First-principles data

[rev-vdW-DF2//PBE0-D3(BJ)] gas-phase reaction MoOCl2 → MoCl2 + O (remark: not checked against measurements): enthalpy of reaction at 298 K = 723.1 kJ/mol
[ωB97M-V//r2SCAN+rVV10] bare AlN(10-10), etch step *NH2 + *NH → *N + NH3(g) (NH3 forming from NH2 and a neighbouring NH; once the site has reacted with 3 HF), 0.93 nm² cell (remark: not checked against measurements; other bonds change too; the initial surface may have a lower form): ΔE of reaction to fully separated products, at the best site located = 2.68 eV
[PW6B95-D3(BJ)//ωB97X-D3(BJ)] gas-phase reaction Al(CH3)3 + Si(OH)(OSiH3)3 → Al(CH3)2(OH) + Si(CH3)(OSiH3)3, second reactant: a molecular model of a lone silanol; surface modeled: silica (remark: not checked against measurements): activation enthalpy ΔH‡ at 298 K for the singlet pathway from isolated reactants = 8.3 kJ/mol
[ωB97M-V/SMD//B3LYP-D4] aqueous Si-Si bond oxidation with H2O2 as the oxidant in the SiH2(OH)-Si(SiH3)2GeH3 cluster used to model SiGe, 1 M etchant, +3 explicit H2O, multi-step oxidation (remark: this method missed its lab check; the change with temperature is unreliable): Gibbs free energy barrier at 80 °C (largest rise from the reactants or any preceding minimum) = 96.8 kJ/mol, decadic logarithm of the Eyring–Polanyi rate per bond in s⁻¹ at 80 °C with etchant at 1 mol dm⁻³ = -1.4
[r2SCAN on an unrelaxed geometry taken from a crystal] gaseous Ti(C5Me5)2(NH2), from the crystal with space group P21/c, 4 formula units per primitive cell: energy of the S = 3/2 state relative to the S = 1/2 state = 338 kJ/mol
[rev-vdW-DF2 with HSE06 band edges] alpha-alumina, Gd-for-Al substitution (Gd_{Al}), using elemental reference phases for the atomic chemical potentials (remark: the guest's 4f shell is frozen; not checked against measurements): formation energy for EF in the middle of the band gap = 2.06 eV, equilibrium charge state for a mid-gap Fermi level = 0.00 e
[PBE0-D3(BJ)/SMD//B3LYP-D4 with no outer waters] formation of the neutral aqueous complex [VOF2(H2O)3] from [VOF(H2O)4]⁺ and F⁻ with release of H2O (remark: the same calculation in ωB97M-V/SMD missed its lab check; the method's mean absolute error on like measurements is 8.8 log units): common logarithm of the equilibrium binding constant at 25 °C = 18.9
[r²SCAN] dysprosium oxide (Dy2O3) (Ia-3, cubic), H-for-O substitution (H_{O}) (remark: this charge state isn't settled): closest hydrogen–dysprosium distance, charge state 0 = 2.28 Å, distance of the H atom from the lattice site, charge 0 = 0.17 Å, closest hydrogen–dysprosium distance, charge state -1 = 2.28 Å, distance of the H atom from the lattice site, charge -1 = 2.30 Å
[RPBE//r2SCAN+rVV10] β-Si3N4(0001) terminated with 6.0 NH2 and 6.0 NH groups per nm², reaction N-H* + Mo(NtBu)2(NMe2)2 → N-Mo(NtBu)2(NMe2)* + HNMe2 (first ligand exchange), 1.50 nm² slab cell (remark: r2SCAN+rVV10 missed its lab check on barriers; includes a rearrangement after desorption): overall activation energy, largest rise from any state to a later one, with desorption included = 2.63 eV
[r2SCAN+rVV10] polar o-ZrO2 with 6.25% of the cations replaced by Be and 3.12% of the O sites left vacant as compensation, stress-free, Zr30Be2O62 SQS supercell, one configuration (remark: not checked against measurements): polycrystalline bulk modulus in the Hill approximation = 192 GPa, Hill-averaged shear modulus = 93 GPa
[RPBE on rescaled PBEsol geometries] ruthenium (Ru) (P6_3/mmc, hexagonal), [1-210]-oriented step edge, as found on vicinal surfaces inclined toward (10-10), on the (10-11) face, vicinal surface: (20-21), unreconstructed, step height: one layer, terrace width: 8.5 Å, terrace termination: short d12, edge termination: lowest PBEsol energy, min. CN: 8 (Ru) (remark: such dipoles came out smaller than the few measured ones): step-edge dipole p_step per unit cell along the step (positive if the work function drops) = 0.052 D
[LDA] SrTiO3 crystallized in a perovskite lattice, (001) film clamped to the lattice of BaSnO3, space group Ima2, pseudocubic axes a ≤ b (remark: the same calculation in PBEsol on the r2SCAN+rVV10 structure missed its lab check): high-frequency dielectric constant along a = 5.07, electronic dielectric constant ε∞ along b = 5.07, ε∞ (E ∥ c) = 5.54
[rev-vdW-DF2] a bilayer of GaSe-type In2SSe (Se-In-In-S from the bottom) on InSe in AbbA BaaB stacking, sites lettered from the bottom, anions in capitals, strained to a common lattice (remark: not checked against measurements): theoretical band gap = 1.02 eV
[r2SCAN+rVV10//rev-vdW-DF2] Rh(211)-mediated conversion of Rh(acac)(CO)* to Rh(CO)* and acac*, acac: acetylacetonate (remark: the same calculation in rev-vdW-DF2 missed its lab check; the slab's lower magnetic state isn't used): reaction barrier measured from the adsorbed reactant = 0.36 eV
[transition-state theory on r2SCAN+rVV10] clean (111) surface of copper, tricarbonyl(trimethylenemethane)ruthenium adsorbed on a full inhibitor layer of methanethiol (bound by MeSH → CH3S* + ½ H2; 6.1 per nm²), 1.48 nm² supercell, gas pressure 10 Pa (remark: not checked against measurements; with estimated vibrations): log10(θ) at adsorption-desorption equilibrium for the intact molecule, 250 °C, reactions ignored = -9.7
[r2SCAN with semicore states] amorphous indium gallium zinc oxide with an atomic ratio of In:Ga:Zn = 2:1:2, O atom (bonded to 2 In and 2 Zn at 2.03 to 2.25 Å), no defects, quench #4 (remark: such values missed their lab check; a learned potential made the glass; the sign means little, as η is near 1): ¹⁷O quadrupolar coupling constant C_Q = 3.28 MHz